Within GAM, a lead-for-bismuth substitution (PbBi) in orthorhombic Ba5Sn2Bi (space group Fmmm) (1 in every 4 substituted) (remark: doubtful: it includes the strain energy of another functional's geometry) is found to have a substitution energy of 1.00 eV.

Te substituting for V in alpha-Cu3V2O8 (space group P-1) (1 in 4) was studied in DFT-HSE06 (remark: doubtful: it includes the strain energy of another functional's geometry), where its substitution energy equals 6.92 eV.

Within DFT-r2SCAN, Lu substituting for La (site 4 of 4) in Ba3La4O9 (space group R3) (1 in 8) is found to have a substitution energy of -0.96 eV.

An aluminum-for-palladium substitution (AlPd) (next to 7 Pd and 5 Ti) in monoclinic Ti2Pd3 (space group C2/m) (1 in every 18 substituted) was studied in DFT-PBEsol, where its substitution energy equals 0.06 eV.

Within mBEEF, S substituting for Se (next to 1 Cu and 2 In) in CuIn4AlSe8 (space group P-42m) (1 in 16) (remark: doubtful: it includes the strain energy of another functional's geometry) is found to have a substitution energy of -0.11 eV.

Within DFT-r2SCAN, P substituting for C (next to 3 Ta and 3 V) in TaNbVC2 (space group R3m) (1 in 14) is found to have a substitution energy of 1.76 eV.

A titanium-for-niobium substitution (TiNb) in tetragonal NbW3 (space group P42/mmc) (1 in every 8 substituted) was studied in DFT-PBEsol, where its substitution energy equals -0.14 eV.

Hg substituting for Al in ScInAl2N4 (space group C2/m) (1 in 8) was studied in DFT-HSE06, where its substitution energy equals 7.88 eV.

Within DFT-HSE06, a tin-for-aluminum substitution (SnAl) in MgCu2-type lanthanum dialuminide (1 in every 32 substituted) (remark: doubtful: it includes the strain energy of another functional's geometry) is found to have a substitution energy of -0.24 eV.

A chlorine-for-sulfur substitution (ClS) (site 7 of 7) in monoclinic Mg3Pb5S7Se (space group Cm) (1 in every 21 substituted) was studied in DFT-r2SCAN, where its substitution energy equals -0.26 eV.

Within DFT (LDA), a silicon-for-aluminum substitution (SiAl) (site 1 of 2) in triclinic Ga3Al2BAs6 (space group P1) (1 in every 4 substituted) (remark: doubtful: it includes the strain energy of another functional's geometry) is found to have a substitution energy of 1.57 eV.

An arsenic-for-selenium substitution (AsSe) (site 1 of 2) in orthorhombic BPSe4 (space group P222) (1 in every 32 substituted) was studied in r²SCAN+D3(BJ)-ATM (remark: doubtful: it includes the strain energy of another functional's geometry), where its substitution energy equals 1.10 eV.

Within DFT-PBEsol, La substituting for Sr in SrGeOSe2 (space group P212121) (1 in 8) is found to have a substitution energy of 0.45 eV.

Within rSCAN, a silicon-for-aluminum substitution (SiAl) in tetragonal InGa2AlSb4 (space group I-42m) (1 in every 5 substituted) (remark: doubtful: it includes the strain energy of another functional's geometry) is found to have a substitution energy of 1.33 eV.

A zirconium-for-indium substitution (ZrIn) in tetragonal copper indium telluride (CuInTe2) (space group I-42d) (1 in every 10 substituted) was studied in DFT (LDA) (remark: doubtful: it includes the strain energy of another functional's geometry), where its substitution energy equals 0.16 eV.

Within OFR2, Sr substituting for Ir in IrN2 (space group P21/c) (1 in 12) (remark: doubtful: it includes the strain energy of another functional's geometry) is found to have a substitution energy of 1.39 eV.

Within DFT-r2SCAN, a gallium-for-silicon substitution (Ga_Si) (next to 1 Mo, 5 Si, 2 V and 2 W) in monoclinic V2WMoSi8 (space group P2/m) (1 in every 16 substituted) is found to have a substitution energy of 0.85 eV.

Hf substituting for Nb in fergusonite YNbO4 (space group C2/c) (1 in 4) was studied in DFT-r2SCAN (remark: doubtful), where its substitution energy equals 0.92 eV.

Within DFT-r2SCAN, a silver-for-indium substitution (AgIn) in hexagonal Hf6FeIn2 (space group P-62m) (1 in every 6 substituted) (remark: doubtful) is found to have a substitution energy of 1.11 eV.

A nitrogen-for-sulfur substitution (NS) in beta-mercury sulfide (1 in every 16 substituted) was studied in vdW-DF-cx (remark: doubtful: it includes the strain energy of another functional's geometry), where its substitution energy equals 3.14 eV.

A sulfur-for-antimony substitution (SSb) in monoclinic Sc4AsSbBi2 (space group P2/m) (1 in every 4 substituted) was studied in DFT-PBEsol, where its substitution energy equals -1.90 eV.

Within DFT (LDA), a strontium-for-lanthanum substitution (SrLa) in trigonal Cs2LaLuS4 (space group P-3m1) (1 in every 4 substituted) (remark: doubtful: it includes the strain energy of another functional's geometry) is found to have a substitution energy of 2.34 eV.

Within r²SCAN+rVV10, a nickel-for-zinc substitution (NiZn) in tetragonal PtAu2Zn (space group P4mm) (1 in every 8 substituted) (remark: doubtful) is found to have a substitution energy of 0.89 eV.

A gallium-for-arsenic substitution (GaAs) in tetragonal Ni5SiAs (space group P4/mmm) (1 in every 4 substituted) was studied in DFT-HSE06 (remark: doubtful: it includes the strain energy of another functional's geometry), where its substitution energy equals 0.17 eV.